{"compound": "Cd3Ga3Te2SeI3", "space_group": "P31m", "method": "r2SCAN+D3(BJ)", "hole effective mass (harmonic mean over directions) [m₀]": 0.375}